Calculations on a free-standing (001) film of 6 cation layers cut from tetragonal (P42/nmc) ZrO2 (indexed on a 3.6 × 3.6 × 5.2 Å cell, with 2 × (O replaced by 2 F) on each face per 26 Å² cell) with r²SCAN on r²SCAN+rVV10 geometries (remark: not checked against measurements) yield a parent-crystal ΔE vs. bulk monoclinic (P21/c) of 79.8 meV per cation.

Calculations on an unsupported 4-cation-layer HfO2 (001) slab cleaved from the tetragonal P42/nmc phase (indexed with a = 3.6 Å, b = 3.6 Å, c = 5.2 Å, 2 × (O → 2 F) per 25 Å² surface cell on each side) with PBEsol on r²SCAN+rVV10 geometries (remark: not checked against measurements) yield a parent-crystal ΔE vs. bulk monoclinic (P21/c) of 134.8 meV per cation.